First-principles data

According to HSEsol, Ag8Al7HfTe16 in I-4 has a largest atom-resolved magnetic moment of 0.47 μ_B and a saturation magnetization of 0.01 T.

At the r²SCAN level, PuMgRhIn3 in Pmma shows an atomic volume of 22.1 Å³ per atom.

At the r²SCAN level, Be8Al8RuSi7N24 in P1 shows an incompressibility of 218 GPa.

According to r²SCAN, Sr2CuO2Se(001) surface in P4/mmm has a molecular H2 adsorption energy (DFT, r2SCAN) of -0.10 eV.

According to r²SCAN, Sr4CaO5 in R-3m has an atomic volume of 16.5 Å³ per atom.

At the r²SCANh level, Ca5Sb2Te2 in Cmce shows a magnetic moment per atom of 0.00 μB per atom.

According to r²SCAN+rVV10, Hf3Ni3Sb4 in I-43d has an incompressibility of 139 GPa.

At the RPBE level, Ti4ZnBi2(110) surface in I4/mcm shows a DFT (RPBE) adsorption energy for H* of -0.88 eV.

According to r²SCAN+rVV10, Ca2Pd3Cu in R-3m has an atomic volume of 17.9 Å³ per atom.

According to HSEsol, Al3BC in P63cm has an E_f of -0.17 eV/atom.

At the r²SCAN+rVV10 level, ZnBe3Te4 in I-42m shows an E_f of -0.47 eV/atom.

At the r²SCAN+rVV10 level, BaAg7Cl12 in Im-3 shows an elongation ratio of the Wulff shape of 1, a flatness of the Wulff polyhedron of 1, an average surface energy of the equilibrium crystal shape of 0.342 J/m², an E_form (5 nm NP) of -0.928 eV/atom and a sphericity of the Wulff shape of 0.96.

According to r²SCAN, a dilute Nb impurity in Ta3AlC in Cmcm has a niobium heat of solution of -0.28 eV, an enthalpy of solution of Nb at saturation of 0.38 eV and a change in crystal volume on incorporating a single niobium impurity of 0.1 Å3.

According to B3LYP, CaZn16Be15Se32 in I-4 has an E_f of -0.96 eV/atom.

According to r²SCAN+U, CaFe3Ti4O12 in Im-3 has a crystal density of 4.69 g cm⁻³ and an E_hull (compound itself excluded from the hull) of 29 meV atom⁻¹.

According to HSE06, TlPSe2S in Immm has a theoretical lowest direct bandgap of 2.17 eV, a theoretical band gap with SOC of 2.14 eV, a crystal density of 4.81 g cm⁻³ and an E_hull (compound itself excluded from the hull) of 4 meV atom⁻¹.